formula & system & method & remark & result \\
\hline
low-density amorphous InGaZnO$_{4}$ (5.53 g/cm³) & O atom (bonded to 2 In and 1 Zn; 2.24 Å from the defect) at interstitial H (charge -1; as a hydroxyl; nearest metals In at 2.5 Å, In at 2.7 Å, Zn at 2.7 Å, In at 2.7 Å and In at 2.9 Å) & LAK on r2SCAN geometries & such values missed their lab check; a learned potential made the glass; metals trap two of the electrons, and in HSE06 such forms are almost never as stable as charge +1; includes a lasting rearrangement of the glass & quadrupole coupling C_Q of ¹⁷O 4.34 MHz \\
bare, unpassivated (-111) surface of the monoclinic polymorph of ZrO$_{2}$ & O atom (bonded to H and C, and to Zr of the surface; donating an H bond to O) of intact adsorbed MeOH, coverage 0.75 per nm² & HSE06 ΔSCF on r2SCAN+rVV10 geometries & not checked against measurements & core-level O 1s binding-energy shift (relative to O bonded to H and C in gaseous MeOH) -1.31 eV \\
gas-phase dissociative electron attachment e⁻ + disilazane → NSi2H6 + H⁻ & - & B2GP-PLYP-D3(BJ)//ωB97X-D3(BJ) & not checked against measurements & thermochemical threshold energy at 0 K 4.12 eV \\
the gas-phase reaction MoFCl4 → MoCl4 + F & - & a collision-limit estimate on PBE0-D3(BJ) & not checked against measurements & log10 of an upper bound on the high-pressure rate constant in s⁻¹ (200 °C) -17.8; log10 of an upper bound on the high-pressure rate constant in s⁻¹ (300 °C) -11.9; log10 of an upper bound on the high-pressure rate constant in s⁻¹ (400 °C) -7.7 \\
amorphous SiO2 with 4.1 Si-CH3 per nm² & O atom (in C3H6O2; bonded to H and C; donating an H bond to O) of reacted EtCOOH (turned into C4H9O2 (with CH3 from the slab, on Si)), coverage 0.69 per nm² & PBEsol ΔSCF on r2SCAN+rVV10 geometries & not checked against measurements; one small patch, and a learned potential made the glass; other products may be lower & core-level O 1s binding-energy shift (relative to O bonded to H and C in gaseous EtCOOH) -2.12 eV \\
the reaction CH3C(O)CH2O* → CH2C(O)CH2O* + H* on Cu(111) & - & harmonic transition-state theory on rev-vdW-DF2 & this method missed its lab check on barriers & log10 of the forward rate constant in s⁻¹ (200 °C) 1.1; log10 of the forward rate constant in s⁻¹ (300 °C) 3.0; log10 of the forward rate constant in s⁻¹ (400 °C) 4.3; log10 of the backward rate constant in s⁻¹ (300 °C, per site at unit coverages) 7.5 \\
clean Mo(110) & reaction [C6H5N]H* + Mo(NtBu)2(NMe2)2 → [C6H5N]Mo(NtBu)2(NMe2)* + HNMe2 (Mo(NtBu)2(NMe2)2 = bis(tert-butylimido)bis(dimethylamido)molybdenum) at a full inhibitor layer of aniline (bound by aniline → C6H6N* + ½ H2; 2.6 per nm²), 1.54 nm² cell & r2SCAN+rVV10 & not checked against measurements; from a constrained structure, not a true saddle & transition-state energy (relative to the separated reactants) 0.69 eV; activation barrier (from the adsorbed state) 1.64 eV \\
α-Al$_{2}$O$_{3}$ (0001) (hydroxylated, bridging OH: 15.3 nm⁻²) & reacted NH (turned into NH2 (with H from the slab, on O)), coverage 0.73 per nm² & r2SCAN on r2SCAN+rVV10 geometries & other products may be lower & shift of the vacuum level by the adsorbate (relative to the adsorbate-free surface) 0.10 eV \\
bare Ge(100), with buckled dimers (p(2×2)) & surface Ge atom (bonded to 2 Ge, and to O of the adsorbate; 0.8 Å below the adsorbate-free surface's top heavy atom) beside reacted N2O (split into N2 (with no bond to the surface) and O (on Ge)), coverage 0.78 per nm² & HSE06 ΔSCF on r2SCAN+rVV10 geometries & a 3p hole stands in for the 3d one; other products may be lower; less sure, as electrons probably drifted into a level that the hole pulls down & core-level Ge 3d5/2 binding energy (from the vacuum level of the adsorbate-free surface, calibrated to one measured line) 34.63 eV; core-level Ge 3d5/2 binding-energy shift (relative to the substrate's own line) 0.81 eV \\
pair of neutral Co and W atoms in vacuum & lowest electronic state found, head-on collision, by centre-of-mass energy & scalar-relativistic CCSD(T) & not checked against measurements; lacks spin-orbit coupling, which matters here & distance of closest approach (at 1 eV) 1.661 Å; distance of closest approach (at 3 eV) 1.582 Å; distance of closest approach (at 10 eV) 1.435 Å; distance of closest approach (at 30 eV) 1.261 Å; distance of closest approach (at 100 eV) 1.046 Å \\
surface reaction CNH$_{2}$_ads → CNH_ads + H_ads on single-crystal Co(0001) & - & harmonic transition-state theory on optB88-vdW//rev-vdW-DF2 & the same calculation in rev-vdW-DF2 missed its lab check on barriers & log10 of the forward rate constant in s⁻¹ (200 °C) 0.8; log10 of the forward rate constant in s⁻¹ (300 °C) 2.8; log10 of the forward rate constant in s⁻¹ (400 °C) 4.2; log10 of the backward rate constant in s⁻¹ (300 °C, per site at unit coverages) 2.9 \\
the reaction RuF* → Ru* + F* on Ru(0001) precovered with 9.8 NH per nm² & 1.02 nm² cell & optB88-vdW//rev-vdW-DF2 & the same calculation in rev-vdW-DF2 missed its lab check on clean surfaces' barriers; the barrier may be too high, as the path starts above the reactants' lowest state & activation barrier from the adsorbed reactant 1.50 eV; energy of the transition state less that on the clean surface, both relative to the gas 1.33 eV \\
rutile titanium(IV) oxide & Ag$_{\mathrm{Ti}}$ defect, with the pure elements as reservoirs & HSE & a hybrid suits this metal reservoir poorly; not checked against measurements & formation energy with Fermi level in mid gap 10.82 eV; most stable charge with Fermi level in mid gap -2 e; formation energy with Fermi level at valence band top (charge +1) 11.55 eV; formation energy with Fermi level at valence band top (charge 0) 12.19 eV; formation energy with Fermi level at valence band top (charge -1) 13.01 eV; formation energy with Fermi level at valence band top (charge -2) 14.23 eV \\
aminated m-HfO$_{2}$(001) with 3.8 bridging NH$_{2}$/nm² and 3.8 bridging OH/nm² & C atom (in C5H7O2; bonded to 3 H and C; one of 2 alike) of reacted acetylacetone (enol) (split into C5H7O2 (on Hf) and H (on N)), coverage 0.95 per nm² & PBEsol ΔSCF on r2SCAN+rVV10 geometries & not checked against measurements; the surface is metastable, as it has a lower form; other products may be lower & core-level C 1s binding-energy shift (relative to C bonded to 3 H and C in gaseous Hacac, 1.50 Å from its heavy neighbour) -0.96 eV \\
bare W(110) & reaction C4H9* + H2O → C4H10 + OH* at a full inhibitor layer of butanethiol (bound by BuSH → C4H9* + S* + ½ H2; 2.7 per nm²), 1.48 nm² cell, gas at 10 Pa & transition-state theory on rev-vdW-DF2//r2SCAN+rVV10 & r2SCAN+rVV10 missed its lab check on layers' densities and losses; includes a rearrangement of the surface; the loss may only thin the layer & log10 of the net rate per site in s⁻¹, ignoring competing reactions (150 °C) -4.4; log10 of the net rate per site in s⁻¹, ignoring competing reactions (250 °C) -3.2; log10 of the net rate per site in s⁻¹, ignoring competing reactions (350 °C) -2.5; log10 of the net rate per site in s⁻¹, ignoring competing reactions (450 °C) -1.9 \\
H interstitial (H_i) near the interface, nitrided SiO$_{2}$ on 4H-SiC polar faces & 1.0 Å into the amorphous SiO2 from interface 2, the C face, (000-1), of 4H-SiC against nitrided SiO2, bonded to 1 O at charge +1, bonded to 1 O at charge -1 & HSE & one site in one model; the H stays a proton, with its electrons on the stack's own atoms; this method missed its lab check & effective correlation energy U (charge 0) 0.67 eV \\